Computed values

At the rSCAN level, rhombohedral Co3NiAl4 in R3 shows a density of states within about 0.2 eV of the Fermi level of 0.722 states/eV per atom.
According to DFT (PBE), Hg4S2SeTe in Pmmm has a density of states within about 0.2 eV of the Fermi level of 0.489 states/eV per atom.
According to AM05, B2 cobalt aluminide has a density of states within about 0.2 eV of the Fermi level of 0.423 states/eV per atom and a mean Fermi velocity of 3.282 10⁵ m/s.
At the DFT (LDA) level, SrCa6Si in P4/mmm (remark: doubtful: the k-mesh, or the interpolation on it, may be too coarse) shows a density of states within about 0.2 eV of the Fermi level of 0.795 states/eV per atom.
According to DFT (PBEsol), tetragonal SrCaNb2O6 in P4/mmm (remark: doubtful) has a density of states within about 0.2 eV of the Fermi level of 0.242 states/eV per atom.
According to PW91, rhombohedral SnZnTe2 in R-3m (at 3 GPa) has a density of states within about 0.2 eV of the Fermi level of 0.320 states/eV per atom and a mean Fermi velocity of 8.443 10⁵ m/s.
At the DFT (r2SCAN) level, rhombohedral NiCuAl5 in R3m shows a density of states within about 0.2 eV of the Fermi level of 0.341 states/eV per atom.
At the DFT (PBE) level, PtReS4 in P2/m (at 4 GPa) shows a density of states within about 0.2 eV of the Fermi level of 0.523 states/eV per atom.
According to DFT (PBEsol), rhombohedral FeCoNi2 in R-3m ((0001) in-plane biaxial strain of -0.5%) has a density of states within about 0.2 eV of the Fermi level of 1.005 states/eV per atom, a mean Fermi velocity of 3.181 10⁵ m/s, a spin polarisation near the Fermi level of -63.68 %, a largest spin moment on one atom of 2.424 μB, an energy relative to the unstrained cell of 1.024 meV/atom and a mean in-plane stress, positive in tension of -2.466 GPa.
At the PW91 level, MgPdF4 in Cmmm (+1% biaxial strain in the (010) plane) shows a density of states within about 0.2 eV of the Fermi level of 0.828 states/eV per atom, an energy relative to the unstrained cell of 1.782 meV/atom and a mean in-plane stress, positive in tension of 1.919 GPa.
At the DFT (PBE) level, rhombohedral Si5C3Ge2 in R3m (at 2.5 GPa) (remark: doubtful: the k-mesh, or the interpolation on it, may be too coarse) shows a density of states within about 0.2 eV of the Fermi level of 0.204 states/eV per atom.
According to DFT (PBE), hexagonal WRuO4 in P-6m2 has a density of states within about 0.2 eV of the Fermi level of 0.609 states/eV per atom, a spin polarisation near the Fermi level of 30.81 % and a largest spin moment on one atom of 0.595 μB.
At the DFT (PBE) level, MgCuH3F in Amm2 shows a density of states within about 0.2 eV of the Fermi level of 0.081 states/eV per atom.
According to DFT (PBE), monoclinic PdFe2 in C2/c has a density of states within about 0.2 eV of the Fermi level of 0.882 states/eV per atom, a spin polarisation near the Fermi level of -67.80 % and a largest spin moment on one atom of 2.775 μB.
According to DFT (PBE), AuZn3 in R-3m (on the lattice of AuAg3) (remark: doubtful) has a density of states within about 0.2 eV of the Fermi level of 0.321 states/eV per atom and a mean Fermi velocity of 10.54 10⁵ m/s.
According to BLYP, NiAuSn2 in P-3m1 (on the lattice of PtAuSn2) has a density of states within about 0.2 eV of the Fermi level of 0.583 states/eV per atom and a mean Fermi velocity of 5.935 10⁵ m/s.
At the DFT (PBEsol) level, cubic Ag2AuAsCl6 in Fm-3m (cell parameters taken from K2AuAsCl6) (remark: doubtful) shows a density of states within about 0.2 eV of the Fermi level of 0.128 states/eV per atom.
According to r²SCAN+rVV10, tetragonal LaTiO2S in P4/mmm has a density of states within about 0.2 eV of the Fermi level of 0.371 states/eV per atom.
According to DFT (LDA), orthorhombic Zr4CN3 in Cmmm (uniaxial [001] strain of +2%) has a density of states within about 0.2 eV of the Fermi level of 0.277 states/eV per atom, an energy relative to the unstrained cell of 5.699 meV/atom and a uniaxial stress, positive in tension of 7.889 GPa.
According to WC, rhombohedral CuAuZn2Ge2 in R3m (uniaxial [0001] strain of -3%) has a density of states within about 0.2 eV of the Fermi level of 0.302 states/eV per atom.
At the DFT (PBEsol) level, tetragonal SiGe in I-4m2 (cell parameters taken from SiSn) shows a density of states within about 0.2 eV of the Fermi level of 0.461 states/eV per atom and a mean Fermi velocity of 11.66 10⁵ m/s.
At the DFT (PBEsol) level, orthorhombic CdSnHg2Se4 in Pmmm ((001) in-plane biaxial strain of -1.5%) (remark: doubtful: the k-mesh, or the interpolation on it, may be too coarse) shows a density of states within about 0.2 eV of the Fermi level of 0.214 states/eV per atom.
At the r²SCAN+SOC level, KNaPb7 in P3m1 shows a density of states within about 0.2 eV of the Fermi level of 0.595 states/eV per atom.
At the DFT (PBEsol) level, InAg3 in Fm-3m (on the lattice of InSn3) shows a density of states within about 0.2 eV of the Fermi level of 0.376 states/eV per atom.